Simulation summary

1. thermal ALD of Ir on Ir(211) from Ir(C2H4)2Cp, then H2O, doses: 10 Pa for 2 s then 100 Pa for 10 s, with 5 s purges: a mean-field microkinetic model on rev-vdW-DF2 (worse than guessing on published processes) (remark: this model missed its lab check; every site acts as a step edge in the model; the precursor already loosens a ligand as it lands; the model has no sink for the precursor's carbon, so any that stays limits growth; self-limited growth) net Ir growth per cycle (300 °C) 3.8 atoms/nm², net Ir growth per cycle (400 °C) 2.8 atoms/nm²